Calculated properties

compound & case & functional & remark & Y 3d5/2 BE (vs. E$_{vac}$ of the adsorbate-free surface, one-point calibration to experiment) [eV] \\
\hline
hydroxylated bixbyite Y2O3(111), with 3.1 bridging OH per nm² & surface Y atom (bonded to 6 O, and to Cl of the adsorbate; 1.5 Å below the adsorbate-free surface's top heavy atom; one of 4 alike) beside reacted HfCl4 (split into Cl3Hf (on O and Y) and Cl (on Y)), coverage 0.52 per nm² & HSE06 ΔSCF on r2SCAN+rVV10 geometries & its lab check passed, but had no case like this; its calibration, in a metal, may not carry over; other products may be lower; less sure for a transition metal in a compound & 160.45 \\